{"formula": "monoclinic HfO2", "sg": "P21/c", "case": "Ca on Hf's site next to interstitial H, charge 0, spin 1/2, about C1 symmetry, nucleus: O with 3 Hf at 2.10 to 2.15 Å and 1 O at 2.31 Å, 2.31 Å from the atom with the most spin", "xc": "HSE06", "remark": "this charge is never the stable one", "¹⁷O principal hyperfine coupling constant (smallest in magnitude) [MHz]": 0.00, "intermediate-magnitude principal value of the ¹⁷O hyperfine tensor [MHz]": 0.97, "¹⁷O A-tensor eigenvalue of largest magnitude [MHz]": -160, "A_iso^core(¹⁷O) [MHz]": 45.6}
{"formula": "copper", "sg": "Fm-3m", "case": "Os at a substitutional site", "xc": "RPBE on r2SCAN geometries", "remark": "not checked against measurements", "E_sol(Os) vs. bulk Os [eV]": 1.56}
{"formula": "zinc-blende gallium arsenide", "case": "interstitial Au atom, M_tot = 1 μ_B at q = 0, M_tot = 0 μ_B at q = -1, metastable state at q = -1", "xc": "HISS", "remark": "one charge is never the lowest (negative U); such values missed their lab check", "emission linewidth at 0 K for hole capture by the -1 charge state [eV]": 0.12}
{"formula": "platinum", "sg": "Fm-3m", "case": "interstitial He atom, ground-state site, source gas: He", "xc": "RPBE on rescaled r2SCAN geometries", "remark": "not checked against measurements; run without spin, though r2SCAN would give the crystal moments", "solution energy without ZPE correction [eV]": 4.99, "solution energy including r2SCAN zero-point energy [eV]": 5.10}
{"formula": "a-SiOₓ (x = 1.5, Si44O66 model)", "case": "reaction Si-O + NH3 → Si-NH2 + H-O of one molecule with one Si-O bond, one reaction site chosen for its low-lying saddle point, scissile bond 1.63 Å, target Si with a first shell of 3 O and 1 Si, leaving O shared by 2 Si at an angle of 157°", "xc": "r2SCAN+rVV10", "remark": "barely checked against measurements; the glass is a bond-switching model; probably about 0.2 eV too low, to judge by coupled cluster on molecules; the highest of 2 saddles; a higher saddle may lie on the way", "barrier height ΔE‡ relative to the infinitely separated molecule and glass [eV]": 0.84, "ETS − E(lowest state of the molecule beside the bond) [eV]": 1.24}
{"formula": "F at the Σ19 (116)[1-10] symmetric tilt grain boundary in bcc W", "case": "one solute atom per 0.62 nm²", "xc": "r2SCAN", "remark": "not checked against measurements; the host has moments that may be an artifact", "surface binding energy of the solute relative to a substitutional site in bulk W, negative for binding, for the site inherited from the cleaved boundary [eV]": -6.94}
{"formula": "Ru(CH3NC(CH3)NCH2)(Me-amd)(CO)2 adsorbed on Ru(0001) precovered with 12.6 Si per nm²", "case": "1.59 nm² cell, Me-amd: N,N'-dimethylacetamidinate", "xc": "optB88-vdW//rev-vdW-DF2", "remark": "the same calculation in rev-vdW-DF2 missed its lab check on clean surfaces; the surface itself rearranges; the layer rearranges into a higher form than its reference, and a lower one may exist; an adsorbed state may be short-lived; the layer has a lower arrangement that the search missed; the search may have missed a lower arrangement of the layer; the clean surface was searched harder than the layer; it binds differently on the clean surface", "adsorption energy difference from the bare surface (positive if weaker) [eV]": 1.76}
{"formula": "a single H adatom on Ir(110)", "xc": "RPBE", "remark": "not checked against measurements", "Eb of the adatom relative to the free atom (negative = bound) [eV]": -2.676}
{"formula": "Nb", "sg": "Im-3m", "case": "interstitial Be", "xc": "RPBE on r2SCAN geometries", "remark": "not checked against measurements", "E_sol(Be) vs. bulk Be [eV]": 2.02}
{"formula": "N_O substitutional defect near the SiO2/Al0.25Ga0.75N interface, polar-face model", "case": "1.2 Å inside the a-SiO2 layer, measured from interface 2 with the N-face (000-1) of Al0.25Ga0.75N, site bonded to 2 Si atoms", "xc": "r2SCAN", "remark": "one site in one model; a metastable level in HSE06; includes a wider rearrangement of the stack; not converged with the cell's size; the same calculation in HSE06 missed its lab check", "+1/0 trap level above the Al0.25Ga0.75N valence band edge [eV]": 2.05}
{"formula": "CuCl(110) surface", "case": "reaction Cu* + Cl* + Hhfac(g) → Cu vacancy + Cu(hfac)(g) + HCl(g) at a top Cu atom (originally bonded to 3 Cl), simulation cell with a 1.60 nm² cross-section parallel to the surface", "xc": "r2SCAN+rVV10", "remark": "this method missed its lab check on which materials etch; the whole slab distorted, so it may not be the real surface", "overall reaction energy, normalised to the number of atoms removed [eV]": 2.89}
{"formula": "gaseous Bi(OH)2", "case": "name: dihydroxobismuth", "xc": "binary-encounter-Bethe (BEB) theory on G0W0 levels//ωB97X-D3(BJ)", "remark": "not checked against measurements", "electron energy at which the ionization cross section peaks [eV]": 74}
{"formula": "Si-terminated C49-TiSi2(021) with Nb in place of one Si atom 5.1 Å below the surface", "case": "axes a < c < b", "xc": "BEEF-vdW on rescaled rev-vdW-DF2 geometries", "remark": "the same calculation in rev-vdW-DF2 missed its lab check on pure metals; the real surface would probably be partly covered by its own adatoms", "E_sub (Nb replacing Si, solid Nb and Si as references) [eV]": 2.11}
{"formula": "Pca2₁ HfO2 with an uncompensated oxygen-vacancy concentration of 1.56% of the O sublattice", "case": "(001) film, 0% biaxial strain, Hf32O63 supercell, uniform switching with polar and spacer layers exchanging roles", "xc": "r2SCAN", "remark": "not checked against measurements", "relative energy of the reversed state (initial state = 0, dopants not redistributed) [meV per formula unit]": 8.4, "ferroelectric polarization Ps along c, half of the total reversal 2P_s [μC cm⁻²]": 52.5}
{"formula": "HCOOH* → COOH* + H* on acac-precovered Mo(321) (1.8 acac/nm²)", "case": "1.67 nm² cell, acac: acetylacetonate", "xc": "RPBE//rev-vdW-DF2", "remark": "the layer has a lower arrangement that the search missed; the clean surface's cell may differ in width", "transition-state destabilisation relative to the clean surface, both energies referenced to the gas (positive = less stable) [eV]": 0.14}
{"formula": "Ga7AlAs8", "sg": "F-43m", "case": "Er-on-Ga substitution, ordered alloy, 24g site, 4 As nearest neighbours at a mean 2.46 Å, elemental reservoirs", "xc": "HSE06", "remark": "the guest's 4f shell is frozen; not checked against measurements", "energy of defect formation with the Fermi level at the gap centre [eV]": -0.29, "thermodynamically stable charge state at EF = E_VBM + Eg/2 [e]": 0.00, "formation energy (charge 0, Fermi level at VBM) [eV]": -0.29}
{"formula": "oxygen vacancy located in the (11-20) 180° domain wall of wurtzite-structure ZnO", "case": "(11-20) armchair IDB, defect in the 0 charge state, 116 Å² of wall per defect, wall constrained to stay flat while moving", "xc": "PBEsol on r2SCAN+rVV10 geometries", "remark": "not checked against measurements", "barrier to the wall stepping through the defect in the more favourable direction [eV]": 0.956, "Eb (wall step through the defect, harder direction) [eV]": 0.957, "overall energy barrier for the domain wall to pass the defect, easier direction [eV]": 1.058, "maximum cumulative energy rise as the domain wall passes the defect, harder direction [eV]": 1.058, "pristine-wall migration barrier for the same area of wall [eV]": 0.956}
{"formula": "Pca2₁ ZrO2 with Ge on 6.25% and Ti on 6.25% of the cation sites", "case": "fully relaxed, one Zr28Ge2Ti2O64 special quasirandom structure (SQS), single-domain, x_1 along the long axis and x_3 along P, with P referenced to fluorite", "xc": "PBEsol", "remark": "not checked against measurements", "piezoelectric constant e33 [C/m²]": -2.76, "piezoelectric constant e31 [C/m²]": -4.22, "piezoelectric constant e32 [C/m²]": -3.32, "piezoelectric constant e15 [C/m²]": -0.45, "piezoelectric constant e24 [C/m²]": 0.97}
{"formula": "hexagonal gallium nitride", "case": "complex formed by a S-on-N substitution and a Sc-on-Ga substitution, charge +1, C3v symmetry, local vibrational mode: the 2nd highest of 2, mainly a stretch of Sc-S, in a phonon gap", "xc": "r2SCAN", "remark": "its lab check passed, but had no case like this", "wave number within the harmonic approximation [cm-1]": 391, "ω_harm (³²S → ³⁴S at the defect S atom) [cm-1]": 383}
{"formula": "monoclinic zirconia", "case": "C-on-O substitution, -2 charged defect at the triply coordinated oxygen position", "xc": "HSE06", "shortest C–Zr interatomic distance [Å]": 2.01, "bond-stretching force constant k between C and its nearest Zr neighbor [eV/Å²]": 14.5, "2nd shortest C-Zr interatomic distance around C [Å]": 2.04, "k_stretch(C–Zr) for the 2nd closest Zr atom to C [eV/Å²]": 12.0, "C–Zr distance (3rd nearest Zr atom) [Å]": 2.08, "k_stretch(C–Zr) for the 3rd nearest Zr [eV/Å²]": 9.6}
{"formula": "amorphous SiO2 with a free OH density of 1.4 nm⁻²", "case": "etch step (*O)2SiF2 + HF(g) + NH3(g) → (*O)SiF3 + *OH + NH3(g) (HF breaking the Si-O back bond, with NH3 as the proton's relay; once the site has reacted with 1 HF), Si site with initial bond lengths Si-F 1.58, 1.58 Å and Si-O 1.59, 1.61 Å, breaking the 1.59 Å bond, 1.45 nm² cell", "xc": "transition-state theory on r2SCAN+rVV10", "remark": "this method missed its lab check on barriers; a barrierless path may exist; one patch of a glass that a learned potential made; one site of one small amorphous model; other bonds change too; the products lie above the transition state; the saddle may be that of another motion; the surface is metastable, as it has a lower form", "log10 of the rate constant in per second for surmounting the barrier from an intermediate at 25 °C": 2.1, "log10 of the rate constant in per second for surmounting the barrier from an intermediate at 250 °C": 7.4, "log10 of the rate constant in per second for surmounting the barrier from an intermediate at 600 °C": 10.2}
{"formula": "C on O's site with added H near the interface of amorphous Al2O3 on β-Ga2O3(-201)", "case": "0.8 Å on the β-Ga2O3 side of interface 1", "xc": "r2SCAN", "remark": "one site in one model; the passivant doesn't stay bonded at the defect; not checked against measurements", "H binding energy at fixed charge state q = +1 (free-atom reference, positive = bound) [eV]": 3.68}
{"formula": "HfZrO4", "sg": "Pc", "case": "F on O's site next to La on Hf's site, polar orthorhombic phase, Hf and Zr in alternate (001) planes, charge -1, spin 1/2, on the O site with 1 Hf and 2 Zr at a mean 2.11 Å, about C1 symmetry", "xc": "HSE06", "integrated spin density summed over all F sites [electrons]": 0.01, "integrated spin density summed over all Hf sites [electrons]": 0.14, "integrated spin density summed over all La sites [electrons]": 0.00, "integrated spin density summed over all O sites [electrons]": 0.31, "integrated spin density summed over all Zr sites [electrons]": 0.53}
{"formula": "vitreous Hf2Si2O5N2", "case": "reaction Si-O + NH3 → Si-NH2 + H-O of one molecule with one Si-O bond, reacting bond Si–O, d = 1.59 Å, one site picked for a low TS, attacked Si: 3 O, 1 N neighbours, leaving O: 1 Si, 1 Hf neighbours at 132° to the bond", "xc": "r2SCAN on r2SCAN+rVV10 geometries", "remark": "not checked against measurements; a learned potential made the glass; other bonds change too; the search is unsure in glasses with a metal", "E(pre-reaction complex) − E(empty glass) − E(free molecule) [eV]": -1.14}
{"formula": "Si0.5Ge0.5(100)-(2×1) slab with every dimer atom bonded to a single F", "case": "etch step F(g) → F (on the site's own Ge), with the surface's Ge-F parted, and Si-F formed (the first reaction of F• near the Ge-Si back bond of (*Si)GeF3; once the site has reacted with 2 F2), Ge site with initial d(Ge–F) = 1.70, 1.74, 1.75 Å and d(Ge–Si) = 2.38 Å, 1.22 nm² supercell", "xc": "r2SCAN+rVV10", "remark": "not checked against measurements; its electronic state is in doubt; one random arrangement of the alloy", "reaction energy from the separated reactants to the product [eV]": -3.66}
{"formula": "gaseous i-C3F7", "case": "name: heptafluoroisopropyl radical", "xc": "G0W0@ωB97X-D3(BJ)//ωB97X-D3(BJ)", "remark": "not checked against measurements", "electron binding energy of occupied level 1, numbered downward from the highest with degenerate levels taken together [eV]": 11.0, "electron binding energy of occupied level 2, numbered downward from the highest with degenerate levels taken together [eV]": 14.5, "electron binding energy of occupied level 3, numbered downward from the highest with degenerate levels taken together [eV]": 16.0, "electron binding energy of occupied level 4, numbered downward from the highest with degenerate levels taken together [eV]": 16.4, "electron binding energy of occupied level 5, numbered downward from the highest with degenerate levels taken together [eV]": 16.8, "electron binding energy of occupied level 6, numbered downward from the highest with degenerate levels taken together [eV]": 17.6}
{"formula": "H3PO4-mediated Si–O bond hydrolysis in Si(GeH3)3–OH (SiGe cluster model) in water", "case": "plus 3 explicit H2O, etchant conc. 1 M, proceeding directly with no adduct on a path other than the lowest found", "xc": "ωB97M-V/SMD//B3LYP-D4", "remark": "this method missed its lab check", "activation free energy at 25 °C (largest rise from the reactants or any earlier minimum) [kJ/mol]": 82.7}
{"formula": "bixbyite indium oxide", "case": "As-on-O substitution, M_tot = 0 μ_B at q = +3, M_tot = 1 μ_B at q = +2, metastable state at q = +3", "xc": "HISS", "remark": "it has rearranged away from the named sites; a lower electronic state was found; one charge is never the lowest (negative U); one vibration describes it poorly; the host also self-traps holes; such barriers missed their lab check, and real ones can be far lower", "ΔEb for hole capture, q = +2 (classical, from potential energy curves along the configuration coordinate) [eV]": 0.01}
{"formula": "a 2-atom Nb cluster on bare Si(100), with buckled dimers (p(2×2))", "case": "lowest form found, unreacted with the surface", "xc": "r2SCAN+rVV10", "remark": "this method missed its lab check; may include a change of the surface itself; rests on an intact structure that is metastable against reacting with the surface", "formation energy per atom with respect to bulk metal [eV]": 0.98, "per-atom atomisation energy of the adsorbed cluster into gas-phase atoms, leaving the clean slab [eV]": 5.78}
{"formula": "fcc gold", "case": "Au-vacancy-assisted migration of Au-site Mo, path: the lowest for long-range travel", "xc": "PBEsol", "remark": "this method missed its lab check", "lowest principal value of the migration dipole tensor, P_saddle − ⟨P_ground⟩ with the ground state averaged over its orientations (positive when it dilates the lattice) [eV]": 1.9, "middle principal value of the elastic dipole difference between the transition state and the orientational average of the ground state, positive for expansion [eV]": 1.9, "max. principal value of the migration dipole tensor, transition state minus orientational average of the ground state (> 0 for expansion) [eV]": 8.6}
{"formula": "protolytic elimination of HBr from BBr2I + HI to form BBrI2 in the gas phase", "xc": "transition-state theory with Eckart tunneling on CCSD(T)//ωB97X-D3(BJ)", "remark": "the same calculation in ωB97M-V missed its lab check on rates; its basis overbinds saddles with such heavy atoms, so the barrier is probably too low", "log10 of the high-pressure-limit rate constant (cm³ molecule⁻¹ s⁻¹) at 100 °C": -25.6, "log10 of the high-pressure-limit rate constant (cm³ molecule⁻¹ s⁻¹) at 200 °C": -23.0, "log10 of the high-pressure-limit rate constant (cm³ molecule⁻¹ s⁻¹) at 300 °C": -21.2, "log10 of the high-pressure-limit rate constant (cm³ molecule⁻¹ s⁻¹) at 400 °C": -20.0}
{"formula": "electron-induced dipolar dissociation of gaseous FeBr(CO)3 into Br⁻ and Fe(CO)3⁺", "xc": "CCSD(T)//ωB97X-D3(BJ)", "remark": "not checked against measurements; some of this molecule's thresholds have a large triples correction; a ground state's spin is unsure", "0 K thermochemical threshold energy [eV]": 7.01}